ε-Ag3Sn (Pmmn, No. 59), +1.5% isotropic strain within the (010) plane; GGA-PBE; density of states within about 0.2 eV of the Fermi level: 0.281 states/eV per atom; mean in-plane stress, positive in tension: 1.824 GPa
Ge (P63/mmc, No. 194); GGA-PBEsol; density of states within about 0.2 eV of the Fermi level: 0.454 states/eV per atom